When a Ga atom (bonded to 4 O at 1.81 to 1.89 Å) in a-InGaZnO4 (cooling rate 3 K/ps) (quenched structure 4, no defects) is calculated with LAK on r2SCAN geometries (remark: such values missed their lab check; a learned potential made the glass), the ⁷¹Ga QCC (C_Q) is 14.5 MHz.